First-principles data

ordered In0.6Ga0.4P0.8Sb0.2 (space group Cm, no. 8), under +1.5% shear between [100] and [010] by r2SCAN meta-GGA => E_strain 0.520 meV atom⁻¹, shear stress σs 0.443 GPa
CaZrPbO5 (space group P-1), +2.4% uniaxial strain along [100] by PET-OMAD-S (machine-learned potential) => E_strain 3.379 meV atom⁻¹, σ (uniaxial, tension positive) 3.215 GPa
Pb3Sn2SeTe4 (space group I4mm, no. 107), [100] axis strained by +2.4%, remaining dimensions unchanged by r2SCAN meta-GGA => E_strain 4.317 meV atom⁻¹, σ (uniaxial, tension positive) 1.712 GPa
MgHgBeS3 (space group Imm2), -1.5% biaxial strain in the (001) plane by r2SCAN meta-GGA => E_strain 2.277 meV atom⁻¹, mean biaxial stress (tension positive) -1.205 GPa
ordered In0.6Ga0.4As0.8Sb0.2 (space group R3m, no. 160), ε_biax = -1% in the (0001) plane by r2SCAN+D3(BJ)-ATM => E_strain 2.126 meV atom⁻¹, mean biaxial stress (tension positive) -1.273 GPa
Si (space group Ia-3), -1.2% uniaxial strain along [111] by vdW-DF3-opt1 => E_strain 1.313 meV atom⁻¹, σ (uniaxial, tension positive) -1.911 GPa
ZrS3 (space group P21/m), +3% uniaxial strain along [010], other dimensions held by DFT-LDA => E_strain 7.616 meV atom⁻¹, σ (uniaxial, tension positive) 4.414 GPa
K3F2Br (space group Immm, no. 71), [100] axis strained by +4.5%, remaining dimensions unchanged by SevenNet-0 (machine-learned potential) => E_strain 4.239 meV atom⁻¹, σ (uniaxial, tension positive) 1.013 GPa
Ti3InN (space group Pm-3m, no. 221), [001] axis strained by +4.5%, remaining dimensions unchanged by r2SCAN meta-GGA => E_strain 8.081 meV atom⁻¹, σ (uniaxial, tension positive) 4.796 GPa
MgZn2SeTe2 (space group Imm2), +6.75% shear strain between [100] and [010] by r2SCAN meta-GGA => E_strain 5.301 meV atom⁻¹, shear stress σs 0.901 GPa
Cs5H3F2 (space group C2/m, no. 12), ε_biax = -2.4% in the (001) plane by DFT-LDA => E_strain 3.839 meV atom⁻¹, mean biaxial stress (tension positive) -1.008 GPa
Na2PdC2 (space group P-3m1, no. 164), -2.4% uniaxial strain parallel to [0001] by DFT-LDA => E_strain 13.28 meV atom⁻¹, σ (uniaxial, tension positive) -10.78 GPa